Simulation summary

The reaction O-H* + Ru(EtCp)2 → O-Ru(EtCp)* + EtCpH (Ru(EtCp)2 = bis(ethylcyclopentadienyl)ruthenium) at a full inhibitor layer of butanoic acid (bound by nPrCOOH + OH* → C4H7O2* + H2O; 0.7 per nm²) on methylated amorphous SiO2 (a model of SiOCH), with 2.8 Si-CH3 and 1.4 OH per nm² (1.45 nm² cell, gas at 10 Pa) was studied in transition-state theory on optB88-vdW//r²SCAN+rVV10 (remark: not checked against measurements; one patch of a glass that a learned potential made; the slab may have a lower form; with estimated vibrations), where its Arrhenius activation energy for reaction from the adsorbed state (250 °C) equals 2.13 eV, its common logarithm of the forward reaction rate coefficient (per second, from the adsorbed state) at 250 °C equals -7.3, its decadic logarithm of the reverse reaction rate constant, k in s⁻¹, at 250 °C equals 7.7, its E_a for desorption of the gaseous product (Arrhenius, 250 °C) equals 1.45 eV, its lg(k_des/s⁻¹) for gaseous product desorption, T = 250 °C equals 5.2 and its log10 of the reaction probability per surface collision at 250 °C equals -20.3.

The reaction [C5H8O2]H* + RuO4 → [C5H8O2]ORuO2(OH)* at a full inhibitor layer of pivalic acid (bound by tBuCOOH + NH2* → C5H9O2* + NH3; 3.4 per nm²), less one molecule per cell, on a-Si₃N₄ with an areal density of 4.3 per nm² for NH₂ and 4.3 per nm² for NH (1.16 nm² cell, gas at 10 Pa) was studied in transition-state theory on rev-vdW-DF2//r²SCAN+rVV10 (remark: not checked against measurements; an unconfirmed saddle; its edge-sharing tetrahedra may be unusually reactive; one patch of a glass that a learned potential made; the slab has a lower form; with estimated vibrations), where its Arrhenius activation energy for reaction from the adsorbed state (250 °C) equals 1.12 eV, its common logarithm of the forward reaction rate coefficient (per second, from the adsorbed state) at 250 °C equals 1.0, its decadic logarithm of the reverse reaction rate constant, k in s⁻¹, at 250 °C equals -2.4 and its log10 of the reaction probability per surface collision at 250 °C equals -9.8.